MoWTa2Se8 (P1, triclinic), neutral antisite Mo on the Se sublattice (MoSe) (site 7 of 8), calculated in a cell of 24 atoms
functional: rVV10
density of electronic states g(E) within roughly 0.4 eV on either side of the Fermi level: 0.393 states/eV per atom

Zn3AgBa2 (Fmmm, orthorhombic)
functional: r2SCAN
density of electronic states g(E) within roughly 0.4 eV on either side of the Fermi level: 0.720 states/eV per atom

In2Ti5Sb (I4/mmm, tetragonal), neutral Sb monovacancy (VSb), calculated in a cell of 32 atoms
functional: r2SCAN
density of electronic states g(E) within roughly 0.4 eV on either side of the Fermi level: 0.985 states/eV per atom

RuSc6P2 (P31m, trigonal), Ti substitutional on Sc (TiSc) (11-fold site), 1 of 18 replaced
functional: HSE12s
density of electronic states g(E) within roughly 0.4 eV on either side of the Fermi level: 0.588 states/eV per atom

AlAu2Pd5 (I4/mmm, tetragonal), neutral Pd monovacancy (VPd) (next to 4 Al and 8 Pd), calculated in a cell of 32 atoms
functional: vdW-DF
density of electronic states g(E) within roughly 0.4 eV on either side of the Fermi level: 0.594 states/eV per atom

Ra2CaPtO6 (Fm-3m), neutral O interstitial, 40-atom cell
functional: r2SCAN
density of electronic states g(E) within roughly 0.4 eV on either side of the Fermi level: 0.603 states/eV per atom

Ti5SbP2 (I4/mcm, tetragonal), Cl substitutional on P (ClP), x_Cl = 25%
functional: r2SCAN
density of electronic states g(E) within roughly 0.4 eV on either side of the Fermi level: 0.564 states/eV per atom

Mo2TiWS8 (Imm2, orthorhombic), neutral antisite S on the Mo sublattice (SMo), calculated in a cell of 24 atoms
functional: GFN1-xTB (tight binding)
remark: doubtful: it relaxed to a cell whose proportions differ from the given one's by over 8%
density of electronic states g(E) within roughly 0.4 eV on either side of the Fermi level: 0.455 states/eV per atom

Sc3CoAl3Sn2 (P31m), In substituting for Al, 1 in 9
functional: PBEsol
density of electronic states g(E) within roughly 0.4 eV on either side of the Fermi level: 0.454 states/eV per atom

AuNi4La2Sb3 (P-4m2, tetragonal), neutral Ni monovacancy (VNi) (site 1 of 3), calculated in a cell of 30 atoms
functional: r2SCAN
density of electronic states g(E) within roughly 0.4 eV on either side of the Fermi level: 0.545 states/eV per atom

Zn3Y2 (Cmcm, orthorhombic)
functional: r2SCAN+SOC
density of electronic states g(E) within roughly 0.4 eV on either side of the Fermi level: 0.814 states/eV per atom

Cu4RhCa (F-43m, cubic), Zn substitutional on Cu (ZnCu), 1 of 16 replaced
functional: LDA
density of electronic states g(E) within roughly 0.4 eV on either side of the Fermi level: 0.437 states/eV per atom